KOH·H₂O (P2₁/c)
functional: r2SCAN
EFG V_zz (K): -1.04 ×10²¹ V/m²
K quadrupolar asymmetry parameter η_Q: 0.45
K NQCC (absolute value): 1.51 MHz
highest K NQR frequency: 0.782 MHz

Ag₃Ga₃Al₂ (C2/m)
functional: r2SCAN
EFG V_zz (Al): 1.88 ×10²¹ V/m²
Al quadrupolar asymmetry parameter η_Q: 0.11
Al NQCC (absolute value): 6.65 MHz
highest Al NQR frequency: 1.99 MHz

YbGa2Se4 (Cccm)
functional: r2SCAN+rVV10
EFG V_zz (Ga): -2.61 ×10²¹ V/m²
Ga quadrupolar asymmetry parameter η_Q: 0.57
Ga NQCC (absolute value): 10.8 MHz
highest Ga NQR frequency: 5.67 MHz

Ag₇InF₁₂ (R-3)
functional: r2SCAN
EFG V_zz (In): -3.38 ×10²¹ V/m²
In quadrupolar asymmetry parameter η_Q: 0.00
In NQCC (absolute value): 63.1 MHz
highest In NQR frequency: 10.5 MHz

K₂LaUS₄ (P2/m)
functional: r2SCAN+rVV10
EFG V_zz (La): 6.01 ×10²¹ V/m²
La quadrupolar asymmetry parameter η_Q: 0.11
La NQCC (absolute value): 29.9 MHz
highest La NQR frequency: 6.41 MHz

CaAg₂Ga₅ (Immm)
functional: r2SCAN
EFG V_zz (Ca): 0.79 ×10²¹ V/m²
Ca quadrupolar asymmetry parameter η_Q: 0.98
Ca NQCC (absolute value): 0.775 MHz
highest Ca NQR frequency: 0.149 MHz
EFG V_zz (Ag): 4.60 ×10²¹ V/m²
Ag quadrupolar asymmetry parameter η_Q: 0.11

EuGa₂Al₂ (I4/mmm)
functional: r2SCAN
EFG V_zz (Eu): 3.85 ×10²¹ V/m²
Eu quadrupolar asymmetry parameter η_Q: 0.00
Eu NQCC (absolute value): 84.0 MHz
highest Eu NQR frequency: 25.2 MHz
EFG V_zz (Ga): 0.90 ×10²¹ V/m²
Ga quadrupolar asymmetry parameter η_Q: 0.00

C₂HN₃ (Cmc2₁)
functional: r2SCAN
EFG V_zz (C): -0.54 ×10²¹ V/m²
C quadrupolar asymmetry parameter η_Q: 0.54
EFG V_zz (H): 2.87 ×10²¹ V/m²
H quadrupolar asymmetry parameter η_Q: 0.31
H NQCC (absolute value): 0.198 MHz
highest H NQR frequency: 0.164 MHz

C₁₂H₁₃NO₈ (P-1)
functional: r2SCAN+rVV10
EFG V_zz (N): 1.88 ×10²¹ V/m²
N quadrupolar asymmetry parameter η_Q: 0.15
N NQCC (absolute value): 0.927 MHz
highest N NQR frequency: 0.729 MHz

IrSbTe (P2₁/c)
functional: r2SCAN
EFG V_zz (Sb): 34.1 ×10²¹ V/m²
Sb quadrupolar asymmetry parameter η_Q: 0.10
Sb NQCC (absolute value): 448 MHz
highest Sb NQR frequency: 134 MHz
EFG V_zz (Te): -12.1 ×10²¹ V/m²
Te quadrupolar asymmetry parameter η_Q: 0.60

Sr₆Ag₃N (P2₁/c)
functional: r2SCAN
EFG V_zz (N): 0.78 ×10²¹ V/m²
N quadrupolar asymmetry parameter η_Q: 0.68
N NQCC (absolute value): 0.386 MHz
highest N NQR frequency: 0.355 MHz

ZrTi2Ni9 (R-3m)
functional: r2SCAN
EFG V_zz (Zr): -3.48 ×10²¹ V/m²
Zr quadrupolar asymmetry parameter η_Q: 0.00
Zr NQCC (absolute value): 14.8 MHz
highest Zr NQR frequency: 4.44 MHz
EFG V_zz (Ti): -1.00 ×10²¹ V/m²
Ti quadrupolar asymmetry parameter η_Q: 0.00

TlZnSnBr₅ (C2/c)
functional: r2SCAN+rVV10
EFG V_zz (Tl): 13.5 ×10²¹ V/m²
Tl quadrupolar asymmetry parameter η_Q: 0.37
EFG V_zz (Zn): -1.37 ×10²¹ V/m²
Zn quadrupolar asymmetry parameter η_Q: 0.33
Zn NQCC (absolute value): 4.04 MHz
highest Zn NQR frequency: 1.19 MHz

C₃₄H₂₀F₄O₂ (P-1)
functional: r2SCAN+rVV10
EFG V_zz (O): 16.3 ×10²¹ V/m²
O quadrupolar asymmetry parameter η_Q: 0.41
O NQCC (absolute value): 10.1 MHz
highest O NQR frequency: 2.94 MHz

BaAgP (P2₁3)
functional: r2SCAN+rVV10
EFG V_zz (P): -4.17 ×10²¹ V/m²
P quadrupolar asymmetry parameter η_Q: 0.00

K₃Y₂BiO₆ (C2/m)
functional: r2SCAN
EFG V_zz (Y): 7.25 ×10²¹ V/m²
Y quadrupolar asymmetry parameter η_Q: 0.00
EFG V_zz (Bi): 3.88 ×10²¹ V/m²
Bi quadrupolar asymmetry parameter η_Q: 0.03
Bi NQCC (absolute value): 39.6 MHz
highest Bi NQR frequency: 6.59 MHz

SrPt₂GeSi (P4/nmm)
functional: r2SCAN
EFG V_zz (Sr): 0.80 ×10²¹ V/m²
Sr quadrupolar asymmetry parameter η_Q: 0.00
Sr NQCC (absolute value): 5.91 MHz
highest Sr NQR frequency: 0.985 MHz
EFG V_zz (Ge): -0.55 ×10²¹ V/m²
Ge quadrupolar asymmetry parameter η_Q: 0.00

BaAgZnSb₂ (I-4m2)
functional: r2SCAN+rVV10
EFG V_zz (Ba): 3.18 ×10²¹ V/m²
Ba quadrupolar asymmetry parameter η_Q: 0.00
Ba NQCC (absolute value): 18.2 MHz
highest Ba NQR frequency: 9.08 MHz
EFG V_zz (Ag): -1.25 ×10²¹ V/m²
Ag quadrupolar asymmetry parameter η_Q: 0.00

Ba₂AgAl₄Ge₃ (P-4m2)
functional: r2SCAN
EFG V_zz (Ba): -3.28 ×10²¹ V/m²
Ba quadrupolar asymmetry parameter η_Q: 0.71
Ba NQCC (absolute value): 18.7 MHz
highest Ba NQR frequency: 10.1 MHz
EFG V_zz (Ag): -9.85 ×10²¹ V/m²
Ag quadrupolar asymmetry parameter η_Q: 0.00

Ag₃SeS (C2/m)
functional: r2SCAN
EFG V_zz (Se): 13.9 ×10²¹ V/m²
Se quadrupolar asymmetry parameter η_Q: 0.64
EFG V_zz (S): 8.00 ×10²¹ V/m²
S quadrupolar asymmetry parameter η_Q: 0.23
S NQCC (absolute value): 13.4 MHz
highest S NQR frequency: 6.77 MHz

Nd4Mg3Co2 (P2/m)
functional: r2SCAN
EFG V_zz (Co): 3.73 ×10²¹ V/m²
Co quadrupolar asymmetry parameter η_Q: 0.42
Co NQCC (absolute value): 37.9 MHz
highest Co NQR frequency: 7.97 MHz

TlHoS2 (R-3m)
functional: r2SCAN+rVV10
EFG V_zz (Tl): -7.87 ×10²¹ V/m²
Tl quadrupolar asymmetry parameter η_Q: 0.00
EFG V_zz (S): 1.14 ×10²¹ V/m²
S quadrupolar asymmetry parameter η_Q: 0.00
S NQCC (absolute value): 1.91 MHz
highest S NQR frequency: 0.957 MHz

CsPbSeF (R-3m)
functional: r2SCAN+rVV10
EFG V_zz (Se): -10.9 ×10²¹ V/m²
Se quadrupolar asymmetry parameter η_Q: 0.00
EFG V_zz (F): 3.04 ×10²¹ V/m²
F quadrupolar asymmetry parameter η_Q: 0.00

Al₅C₃N (P6₃/mmc)
functional: r2SCAN
EFG V_zz (N): -1.38 ×10²¹ V/m²
N quadrupolar asymmetry parameter η_Q: 0.00
N NQCC (absolute value): 0.684 MHz
highest N NQR frequency: 0.513 MHz

YHfAg₄ (P4/mmm)
functional: r2SCAN
EFG V_zz (Y): 0.95 ×10²¹ V/m²
Y quadrupolar asymmetry parameter η_Q: 0.00
EFG V_zz (Hf): 6.16 ×10²¹ V/m²
Hf quadrupolar asymmetry parameter η_Q: 0.00
Hf NQCC (absolute value): 502 MHz
highest Hf NQR frequency: 108 MHz

Cs2Np2(PO4)F7 (P21/c)
functional: r2SCAN+U
EFG V_zz (P): 0.66 ×10²¹ V/m²
P quadrupolar asymmetry parameter η_Q: 0.63

MoFe₃Pt₄ (Pmma)
functional: r2SCAN
EFG V_zz (Mo): -2.64 ×10²¹ V/m²
Mo quadrupolar asymmetry parameter η_Q: 0.84
Mo NQCC (absolute value): 1.40 MHz
highest Mo NQR frequency: 0.381 MHz

CaPd₅Sn₃ (Cmcm)
functional: r2SCAN
EFG V_zz (Ca): -0.65 ×10²¹ V/m²
Ca quadrupolar asymmetry parameter η_Q: 0.67
Ca NQCC (absolute value): 0.642 MHz
highest Ca NQR frequency: 0.131 MHz

La₈GaBi₅ (I-4)
functional: r2SCAN+rVV10
EFG V_zz (Ga): 1.69 ×10²¹ V/m²
Ga quadrupolar asymmetry parameter η_Q: 0.00
Ga NQCC (absolute value): 6.98 MHz
highest Ga NQR frequency: 3.49 MHz

Pb₅Zr₂Ti₃O₁₅ (Pmm2)
functional: r2SCAN
EFG V_zz (Zr): -6.35 ×10²¹ V/m²
Zr quadrupolar asymmetry parameter η_Q: 0.24
Zr NQCC (absolute value): 27.0 MHz
highest Zr NQR frequency: 8.01 MHz

Tl₂BrF₃ (C2/m)
functional: r2SCAN+rVV10
EFG V_zz (Br): 51.1 ×10²¹ V/m²
Br quadrupolar asymmetry parameter η_Q: 0.01
Br NQCC (absolute value): 381 MHz
highest Br NQR frequency: 191 MHz

Ag₂Cr₂GeS₆ (C2/m)
functional: r2SCAN
EFG V_zz (Ag): -20.6 ×10²¹ V/m²
Ag quadrupolar asymmetry parameter η_Q: 0.04
EFG V_zz (Cr): 1.40 ×10²¹ V/m²
Cr quadrupolar asymmetry parameter η_Q: 0.28
Cr NQCC (absolute value): 5.09 MHz
highest Cr NQR frequency: 2.58 MHz